First-principles data

Ag2Au5Zn in I4/mmm / DFT (r2SCAN) / optical reflectivity R at 450 nm: 43 % / optical reflectivity R at 550 nm: 82 % / optical reflectivity R at 633 nm: 89 % / optical reflectivity R at 650 nm: 89 %
tetragonal Mg2AgGa5 in I4/mmm / DFT (r2SCAN) / optical reflectivity R at 450 nm: 84 % / optical reflectivity R at 550 nm: 86 % / optical reflectivity R at 633 nm: 87 % / optical reflectivity R at 650 nm: 87 %